Q: What does HSE06 + spin-orbit coupling give for the interface of GaSb with In0.875Al0.125As0.625Sb0.375, pseudomorphic on GaSb(001)?
A: The electron barrier from the first layer into the second is -0.588 eV, the hole barrier from the first layer into the second is 0.259 eV, the calculated first layer's gap is 0.589 eV and the calculated second layer's gap is 0.260 eV.

Task: estimate the a dielectric-dependent hybrid + spin-orbit coupling result for β-Al1.25In0.25Ga0.5O3/β-Al0.75In0.25GaO3 on β-Ga2O3(001).
Answer: electron barrier from the first layer into the second -0.202 eV, calculated first layer's gap 5.92 eV and calculated second layer's gap 5.50 eV

Task: estimate the a dielectric-dependent hybrid + spin-orbit coupling result for SrZr0.75Ge0.25O3/BiYO3 on LaInO3(001) (remark: this method failed a lab check: barrier for electrons).
Answer: electron barrier from the first layer into the second -1.07 eV

Q: What does HSE06 + spin-orbit coupling give for GaAs/Al0.4375Ga0.5625As0.5625P0.4375 on GaAs(001)?
A: The electron barrier from the first layer into the second is 0.177 eV, the hole barrier from the first layer into the second is 0.383 eV, the calculated first layer's gap is 1.30 eV and the calculated second layer's gap is 1.86 eV.

Q: What does HSE06 + spin-orbit coupling give for the interface of Si1−xGex (x = 0.90625) with Hg0.125Zn0.6875Cd0.1875S, pseudomorphic on GaAs(110) (remark: this method failed a lab check: barrier for electrons)?
A: The electron barrier from the first layer into the second is -0.378 eV.

Q: What does HSE06 + spin-orbit coupling give for the interface of InxGa1−xAs (x = 0.875) with In0.8125Al0.0625Ga0.125As, pseudomorphic on In0.875Al0.125As(001)?
A: The electron barrier from the first layer into the second is 0.0843 eV, the hole barrier from the first layer into the second is 0.0251 eV, the calculated first layer's gap is 0.338 eV and the calculated second layer's gap is 0.448 eV.

Task: estimate the HSE06 + spin-orbit coupling result for the interface of AlP with AlP1−xSbx (x = 0.1875), pseudomorphic on GaAs(001).
Answer: electron barrier from the first layer into the second 0.121 eV, hole barrier from the first layer into the second -0.485 eV, calculated first layer's gap 1.89 eV and calculated second layer's gap 1.52 eV

Task: estimate the HSE06 + spin-orbit coupling result for GaAs0.6875Sb0.3125/GaAs on GaAs(001).
Answer: electron barrier from the first layer into the second -0.0782 eV, hole barrier from the first layer into the second 0.474 eV, calculated first layer's gap 0.909 eV and calculated second layer's gap 1.30 eV

Task: estimate the HSE06 + spin-orbit coupling result for MgTe/Hg0.125Cd0.875Te on MgTe(001).
Answer: electron barrier from the first layer into the second -1.20 eV, hole barrier from the first layer into the second -0.798 eV, calculated first layer's gap 3.00 eV and calculated second layer's gap 1.00 eV

Task: estimate the HSE06 + spin-orbit coupling result for the interface of GaSb with In0.625Al0.375As0.75Sb0.25, pseudomorphic on GaSb(001).
Answer: electron barrier from the first layer into the second -0.363 eV, hole barrier from the first layer into the second 0.450 eV, calculated first layer's gap 0.589 eV and calculated second layer's gap 0.676 eV

Q: What does HSE06 + spin-orbit coupling give for the interface of In0.5625Ga0.4375As0.6875Sb0.3125 with GaAs1−xSbx (x = 0.8125), pseudomorphic on In0.6875Ga0.3125As(001)?
A: The electron barrier from the first layer into the second is 0.525 eV, the hole barrier from the first layer into the second is -0.239 eV, the calculated first layer's gap is 0.307 eV and the calculated second layer's gap is 0.593 eV.

Q: What does HSE06 + spin-orbit coupling give for the interface of MgxZn1−xO (x = 0.1875) with Mg0.0625Cd0.125Zn0.8125O, pseudomorphic on GaN(0001)?
A: The electron barrier from the first layer into the second is -0.491 eV, the calculated first layer's gap is 2.84 eV and the calculated second layer's gap is 2.19 eV.

Q: What does HSE06 + spin-orbit coupling give for the interface of InAs with In0.125Al0.5Ga0.375As0.25Sb0.75, pseudomorphic on InAs(001)?
A: The electron barrier from the first layer into the second is 1.13 eV, the hole barrier from the first layer into the second is -0.296 eV, the calculated first layer's gap is 0.300 eV and the calculated second layer's gap is 1.13 eV.

Q: What does HSE06 + spin-orbit coupling give for the interface of CdSe with CdTe, pseudomorphic on CdSe0.5Te0.5(001)?
A: The electron barrier from the first layer into the second is 0.669 eV, the hole barrier from the first layer into the second is -0.679 eV, the calculated first layer's gap is 1.24 eV and the calculated second layer's gap is 1.23 eV.

Task: estimate the HSE06 + spin-orbit coupling result for the interface of InxGa1−xSb (x = 0.3125) with In0.125Al0.625Ga0.25Sb, pseudomorphic on InAs0.375Sb0.625(001) (remark: a layer has next to no gap).
Answer: electron barrier from the first layer into the second 0.678 eV, hole barrier from the first layer into the second 0.251 eV, calculated first layer's gap 0.0412 eV and calculated second layer's gap 0.971 eV

Q: What does HSE06 + spin-orbit coupling give for Zn0.625Cd0.375S0.625Se0.375/Hg0.3125Zn0.6875S0.6875Se0.3125 on ZnSe(110)?
A: The electron barrier from the first layer into the second is -0.388 eV, the hole barrier from the first layer into the second is -0.158 eV, the calculated first layer's gap is 2.32 eV and the calculated second layer's gap is 1.77 eV.